First-principles data

| Compound | Method | Result |
|---|---|---|
| O–Si⁴⁺–O migration pathway for Sb around site 53 of amorphous SiO2 sample A (Si–O–Si angles of 132° and 145°) | HSE06 | formation energy with respect to the atom in crystalline silicon 1.93 eV; net energy change on hopping 0.839 eV; E_m 1.27 eV |
| N hopping along Si³⁺-S(for O)-Si³⁺ at a rough Si(001)/SiO2 interface (across 21: Si-O-Si 146°) | PET-MAD (a learned potential) | formation energy with respect to the atom in crystalline silicon 0.758 eV; E_m 0.36 eV |
| Si(001)/SiO2 interface (model A) with Si hopping via O-Si⁴⁺-O around site 18 (θ(Si-O-Si) = 144°, 154°) | PET-MAD (a learned potential) | formation energy with respect to the atom in crystalline silicon 3.09 eV; net energy change on hopping 1.11 eV |
| Al jump along Si(1+)-Si(1+)-O at the SiO2/Si(110) interface (model A, entry 61: Si-Si distance 2.31 Å, Si-O-Si angle 150°) | r²SCAN (VASP, on a learned potential's structure, mesh: 2) | formation energy with respect to the atom in crystalline silicon 3.13 eV; E_m 0 eV |
| germanium migration via Si³⁺–Si³⁺–O in a-SiO2 with an O vacancy (entry 5, d(Si–Si) = 2.32 Å, ∠Si–O–Si = 148°) | PET-MAD (a learned potential) | formation energy with respect to the atom in crystalline silicon 3.16 eV; net energy change on hopping 0.853 eV |
| oxygen hop across the O-Si⁴⁺-O unit at site 50 (Si-O-Si bridges of 129° and 134°) in model B of amorphous SiO2 at an applied strain of -2.1% | HSE06 (VASP, on a learned potential's structure) | formation energy with respect to the atom in crystalline silicon 4.31 eV; E_m 2.20 eV |
| O migration along Si³⁺–GeH2–Si⁴⁺ (GeH2 substituting for O) in model A of the Si(111)/SiO2 interface under -2.4% strain (crossing 22, Si–O–Si angle 141°) | PET-MAD (a learned potential) | formation energy with respect to the atom in crystalline silicon -0.405 eV; net energy change on hopping -0.561 eV |
| Pb hopping along Si⁰-Si³⁺-O at a Si(110)/SiO2 interface, model C (entry 1: Si-Si 2.43 Å, Si-O-Si 123°) at +3.2% strain | PET-MAD (a learned potential) | formation energy with respect to the atom in crystalline silicon 0.185 eV; net energy change on hopping 1.33 eV |
| S hopping along O-Si⁴⁺-O in amorphous SiO2, model C (around 80: Si-O-Si 138° and 139°) | PET-MAD (a learned potential) | formation energy with respect to the atom in crystalline silicon 2.47 eV; net energy change on hopping -0.0541 eV |
| C migration along S_O-Si⁴⁺-O at the Si(110)/SiO2 interface under -2.0% strain (model A, around site 8, Si-O-Si angles 129° and 153°) | PET-MAD (a learned potential) | formation energy with respect to the atom in crystalline silicon 3.35 eV; net energy change on hopping 0.799 eV |
| Rb diffusion via the O–Si⁴⁺–O path around site 4 (∠Si–O–Si = 124° and 127°) in Si(111)/SiO2 interface model A at a strain of -2.4% | PET-MAD (a learned potential) | formation energy with respect to the atom in crystalline silicon -4.68 eV; net energy change on hopping -1.83 eV |
| Si hopping along Si⁰-Ge(for Si²⁺)-O at a Si(001)/SiO2 interface, model A (entry 38: Si-Si 2.34 Å, Si-O-Si 143°) | PET-MAD (a learned potential) | formation energy with respect to the atom in crystalline silicon 4.08 eV; net energy change on hopping 0.280 eV |
| arsenic diffusion via the Si¹⁺-O-Sn route with tin substituted for Si⁴⁺ in model A of the Si(110)/SiO2 interface (across path 34, Si-O-Si bond angle 164°) at a strain of +0.7% | HSE06 | formation energy with respect to the atom in crystalline silicon 2.76 eV; net energy change on hopping -0.611 eV |
| P migrating along Si²⁺–O–Si³⁺ at the Si(110)/SiO2 interface (model C, across site 18, Si–O–Si angle of 138°) | PET-MAD (a learned potential) | formation energy with respect to the atom in crystalline silicon 3.77 eV; net energy change on hopping 0.599 eV |
| Si⁰→Si¹⁺→O hop of arsenic at the (111)-oriented Si/SiO2 interface (structural model A, entry no. 34, Si–Si = 2.35 Å, Si–O–Si = 139°) with +0.4% applied strain | PET-MAD (a learned potential) | formation energy with respect to the atom in crystalline silicon 4.40 eV; net energy change on hopping 0.104 eV |
| B migration along Si¹⁺–O–Si⁴⁺ at the Si(110)/SiO2 interface (model A, crossing 34, Si–O–Si angle 164°) under +0.7% strain | r²SCAN (VASP, on a learned potential's structure) | formation energy with respect to the atom in crystalline silicon 1.68 eV; net energy change on hopping 0.530 eV |
| Si hopping along CH2(for O)-Si⁴⁺-O at a Si(001)/SiO2 interface, model A (around 19: Si-O-Si 144° and 155°) | r²SCAN (VASP, relaxed, arrangements: 3) | formation energy with respect to the atom in crystalline silicon 3.34 eV; net energy change on hopping 0.724 eV |
| carbon jump along O–Si(IV)–CH2, with the CH2 group replacing oxygen, at a thick interface between Si(001) and SiO2 at a strain of +6.0% (site 18 of model A, Si–O–Si angles of 136° and 129°) | PET-MAD (a learned potential) | formation energy with respect to the atom in crystalline silicon 4.15 eV; E_m 1.12 eV |
| H diffusing in amorphous SiO2 by the P-Si(IV)-CH2 pathway with two O atoms replaced by P and CH2 (model E, around site no. 31, θ(Si-O-Si) = 120° and 120°) | PET-MAD (a learned potential) | formation energy with respect to the atom in crystalline silicon -2.40 eV; E_m 2.63 eV |
| P migration at the rough Si(001)–SiO2 boundary (pathway Si2+–NH–Si4+, O replaced by NH, across 6, θ(Si–O–Si) = 132°) | HSE06 | formation energy with respect to the atom in crystalline silicon 1.91 eV; net energy change on hopping 0.554 eV; E_m 1.68 eV |
| O–Sn_Si–O hop of Ge at a roughened Si(001)/SiO2 interface (Sn at the Si⁴⁺ position, around 32, θ(Si–O–Si) = 163° and 128°) | PET-MAD (a learned potential) | formation energy with respect to the atom in crystalline silicon 3.88 eV; net energy change on hopping -3.34 eV |
| amorphous SiO2 (structure E) with Ge moving from O via Si⁴⁺ to O-site S (around site 31, Si-O-Si bridge angles 120° and 120°) | PET-MAD (a learned potential) | formation energy with respect to the atom in crystalline silicon 3.06 eV; E_m 0.648 eV |
| P hopping along Si⁰-Ge(for Si³⁺)-O at a Si(110)/SiO2 interface, model C (entry 40: Si-Si 2.34 Å, Si-O-Si 140°) | PET-MAD (a learned potential) | formation energy with respect to the atom in crystalline silicon 2.95 eV; net energy change on hopping 0.593 eV |
| Li hopping along O-Si⁴⁺-O at a Si(001)/SiO2 interface, model B (around 31: Si-O-Si 157° and 141°) at -1.5% strain | HSE06 (CP2K, on relaxed structures) | formation energy with respect to the atom in crystalline silicon -0.927 eV; net energy change on hopping 0.0653 eV |